Computed values

Crystal & Space group & System & Theory & Work function [eV] \\
\hline
SnGe$_2$As$_3$ & P-3m1, #164 & (01-12) face & optB86b-vdW & 4.54 \\
ErPdTl & P-62m, #189 & (10-10) face & r2SCAN & 3.88 \\
CsAu$_3$Si$_2$ & Pmmn, #59 & (001) face & r2SCAN & 3.92 \\
Y$_2$Ir$_2$Ga & Immm, #71 & (112) face & r2SCAN & 3.52 \\
Er$_5$Pt$_3$ & P6$_3$/mcm, #193 & (11-22) face & r2SCAN & 3.27 \\
Mo2NiB2 & Immm & (112) surface, no spin & r2SCAN & 4.92 \\
Ta$_3$AsTe$_3$ & P6$_3$/m, #176 & (21-30) face & r2SCAN+rVV10 & 4.56 \\
Sc$_3$GeSe$_2$ & Immm, #71 & (103) face & r2SCAN+rVV10 & 3.44 \\
Ti$_2$NbAlB$_8$ & P6/mmm, #191 & (0001) face & r2SCAN & 4.77 \\
La$_2$Ru$_3$Ga$_9$ & Cmcm, #63 & (310) face & r2SCAN & 3.56 \\
PtB & R-3m & (10-11) surface & r2SCAN & 5.13 \\
Ba$_2$GaN & Pnma, #62 & (101) face & r2SCAN & 2.36 \\
HfPdGe & P21/m & (11-3) surface & r2SCAN & 4.47 \\
TiRhSn & F-43m, #216 & (210) face & PBEsol & 4.39 \\
Nb$_2$B & I4/mcm, #140 & (312) face & r2SCAN & 3.83 \\
ZrCu$_2$P$_2$ & P-3m1, #164 & (10-13) face & r2SCAN & 4.44 \\